1. Co(0001) (clean surface), F atom (in F5W; bonded to W) of the adsorbed product of the step WF6 → WF5* + F*, surface coverage 1.19 nm⁻²: RPBE ΔSCF on r2SCAN+rVV10 geometries (remark: not checked against measurements; the product may have lower forms) F 1s binding energy shift relative to F bonded to W in gas-phase WF$_{6}$ (work function of the adsorbate-free surface added) -4.02 eV
2. HfSiO4 [I41/amd], Mg on Si's site: DD-RSH-CAM charge-state transition level (+/2+) referenced to the VBM 1.81 eV, charge-state transition level (+/2+) under the CBM 7.08 eV, charge-state transition level (-/+) referenced to the VBM 2.75 eV, charge-state transition level (-/+) under the CBM 6.15 eV, charge-state transition level (2-/-) referenced to the VBM 2.83 eV, charge-state transition level (2-/-) under the CBM 6.07 eV
3. Al2O3 on Ga-terminated GaSb(001), Ga atom (bonded to 3 O at 1.92 to 2.08 Å and 1 Sb at 2.69 Å; at the interface) in a stack: r2SCAN ΔSCF on HSE06 geometries (remark: atoms' shifts narrowly missed their lab check; one small model of the interface) Ga 2p CLS vs. mean BE inside GaSb 1.00 eV
4. Ni substituted on the Al site at the (211) twin boundary in CuAl$_{2}$ (θ phase), boundary loaded with 1.36 solute atoms per nm²: DFT (PBEsol) (remark: not checked against measurements; may include another fault beside the boundary) ΔE$_{seg}$, most stable site, referenced to the like site in bulk CuAl$_{2}$ (negative for binding) -0.78 eV
5. the reaction Pt(CH3)3(Cp)* → Pt(CH3)3* + (Cp)* on Si-terminated PtSi(011) (axes b < a < c) precovered with 2.5 H per nm², 1.58 nm² cell: r2SCAN+rVV10//rev-vdW-DF2 (remark: the same calculation in rev-vdW-DF2 missed its lab check on clean surfaces' barriers; the path may rise further; any barrier to entering the layer is left out; only an estimate, as no saddle converged) E$_{a}$,app (from the gas-phase reactant) -0.67 eV
6. wurtzite-phase Ga$_{0.67}$Sc$_{0.33}$N(0001) layer between two tantalum (110) contacts held at the same potential, 8 cation planes thick, ordered alloy with zigzag chains of the rarer cation, bcc Ta strained to fit the film, single domain, planes counted from the interface that the polarization points away from: r2SCAN+rVV10 (remark: not checked against measurements; the electrode is strained by up to 6.4%; an interface reacted) mean Bader charge per cation in cation plane 1 0.96 e, mean Bader charge per cation in cation plane 2 1.68 e, mean Bader charge per cation in cation plane 3 1.70 e, mean Bader charge per cation in cation plane 4 1.69 e, mean Bader charge per cation in cation plane 5 1.70 e, mean Bader charge per cation in cation plane 6 1.70 e
7. amorphous Ga-Zn mixed oxide with a molar Ga-to-Zn ratio of 5:1, Ga atom (bonded to 4 O; to 5 O without the defect; 3.45 Å from the defect) at interstitial H (charge +1; as a hydroxyl; nearest metals Ga at 2.3 Å, Zn at 2.4 Å, Zn at 2.8 Å, Ga at 3.0 Å and Ga at 3.3 Å): r2SCAN meta-GGA (remark: not checked against measurements; a learned potential made the glass; without the cell's charged background, about 0.2 eV higher per unit of positive charge; with the core hole its sign may differ) Ga 1s binding energy shift without final-state effects, relative to the Ga average in the defect-free film -0.14 eV, Ga 1s binding energy shift in the initial-state approximation, relative to the same atom without the defect 0.28 eV
8. short-circuited Mo(110)/HfO$_{2}$(001)/Mo(110) capacitor with a polar Pca2_1 film, 8 cation planes thick, bcc Mo strained to fit the film, abrupt single-domain model, polarization counted from cubic fluorite, with 1/2 O added for each outermost cation at its top interface, polarized toward the top interface, planes counted from the interface that the polarization points away from: r2SCAN+rVV10 (remark: not checked against measurements) N(E$_{F}$) in cation plane 7 0.0058 per eV per cation, N(E$_{F}$) in cation plane 8 0.086 per eV per cation